First-principles data

DFT-r2SCAN predicts that Sc$_{2}$Au$_{2}$Ga (P4/mbm, tetragonal) has a plasma energy ħω_p of 4.17 eV, a square root of the mean-square Fermi velocity of 4.69 ×10⁵ m/s, a resistivity–mean free path product (ρλ) of 14.6 ×10⁻¹⁶ Ω m², a minimum unscreened plasma frequency of 2.99 eV, a max. plasma freq. of 5.86 eV and a ρ × λ (best axis) of 8.06 ×10⁻¹⁶ Ω m².
r²SCAN+U predicts that Ag$_{6}$NpCl$_{12}$ (R$\bar{3}$, rhombohedral) has a plasma energy ħω_p of 0.63 eV, a square root of the mean-square Fermi velocity of 1.47 ×10⁵ m/s, a resistivity–mean free path product (ρλ) of 194 ×10⁻¹⁶ Ω m², a minimum unscreened plasma frequency of 0.08 eV, a max. plasma freq. of 0.76 eV and a ρ × λ (best axis) of 131 ×10⁻¹⁶ Ω m².
DFT-r2SCAN predicts that Cr$_{2}$NiRh$_{5}$ (I4/mmm, tetragonal) has a plasma energy ħω_p of 6.31 eV, a square root of the mean-square Fermi velocity of 4.25 ×10⁵ m/s, a resistivity–mean free path product (ρλ) of 5.73 ×10⁻¹⁶ Ω m², a minimum unscreened plasma frequency of 6.18 eV, a max. plasma freq. of 6.38 eV and a ρ × λ (best axis) of 5.58 ×10⁻¹⁶ Ω m².
r²SCAN+U gives Sr$_{3}$FeRhO$_{7}$ (I4mm, tetragonal) a plasma energy ħω_p of 2.45 eV, a square root of the mean-square Fermi velocity of 3.79 ×10⁵ m/s, a resistivity–mean free path product (ρλ) of 32.6 ×10⁻¹⁶ Ω m², a minimum unscreened plasma frequency of 0.04 eV, a max. plasma freq. of 3.00 eV and a ρ × λ (best axis) of 21.7 ×10⁻¹⁶ Ω m².
DFT-r2SCAN gives YZr$_{2}$Rh$_{2}$ (I4/mmm, tetragonal) a plasma energy ħω_p of 3.26 eV, a square root of the mean-square Fermi velocity of 3.49 ×10⁵ m/s, a resistivity–mean free path product (ρλ) of 17.5 ×10⁻¹⁶ Ω m², a minimum unscreened plasma frequency of 3.12 eV, a max. plasma freq. of 3.52 eV and a ρ × λ (best axis) of 15.8 ×10⁻¹⁶ Ω m².
DFT-r2SCAN predicts that Sc$_{7}$Ni$_{2}$S$_{2}$ (Imm2, orthorhombic) has a plasma energy ħω_p of 2.10 eV, a square root of the mean-square Fermi velocity of 2.12 ×10⁵ m/s, a resistivity–mean free path product (ρλ) of 25.2 ×10⁻¹⁶ Ω m², a minimum unscreened plasma frequency of 0.82 eV, a max. plasma freq. of 3.34 eV and a ρ × λ (best axis) of 10.4 ×10⁻¹⁶ Ω m².
DFT-r2SCAN gives cobalt monogermanide (CoGe) (C2/m, monoclinic) a plasma energy ħω_p of 2.53 eV, a square root of the mean-square Fermi velocity of 2.10 ×10⁵ m/s, a resistivity–mean free path product (ρλ) of 21.2 ×10⁻¹⁶ Ω m², a minimum unscreened plasma frequency of 1.69 eV, a max. plasma freq. of 2.89 eV and a ρ × λ (best axis) of 15.9 ×10⁻¹⁶ Ω m².
DFT-r2SCAN gives V$_{2}$WFe (Pmma, orthorhombic) a plasma energy ħω_p of 4.75 eV, a square root of the mean-square Fermi velocity of 4.13 ×10⁵ m/s, a resistivity–mean free path product (ρλ) of 10.2 ×10⁻¹⁶ Ω m², a minimum unscreened plasma frequency of 4.41 eV, a max. plasma freq. of 4.93 eV and a ρ × λ (best axis) of 9.31 ×10⁻¹⁶ Ω m².